DFT results

| crystal | system | method | alloy formation energy referenced to the corresponding W2SeTe3 and Mo2SeTe3 sheets [meV per atom] |
|---|---|---|---|
| ordered Mo0.5W0.5Se0.5Te1.5 | isolated sheet | GGA-PBEsol | 3.086 |